formula & space group & system & method & result \\
\hline
SrZrPd$_{4}$Ga$_{4}$ & No. 99 & (001) in-plane biaxial strain of -4.5% & GGA-PBE & lattice parameter a 3.995 Å; lattice parameter c 11.52 Å; density 7.980 g/cc; mean nearest-neighbor separation 2.624 Å; shortest center-to-vertex distance in the Sr coordination polyhedron 3.111 Å; longest center-to-vertex distance in the Sr coordination polyhedron 3.622 Å \\
MoS$_{2}$ & - & two-dimensional crystal, in-plane strain: -2.4%, biaxial & GGA-PBE & electron affinity (EA) 3.99 eV \\